Simulation summary

We ran DFT (PBE) on the (110) face of WMoSi₄ (C2/m) (6.0 Å slab) and found that its near-Fermi-level density of states (DOS, window half-width ≈ 0.2 eV) is 0.633 states/eV per atom.
We ran DFT-LDA on the (100) face of KAlF₄ (I4̄m2) (18.3 Å slab) and found that its electron affinity is 3.41 eV.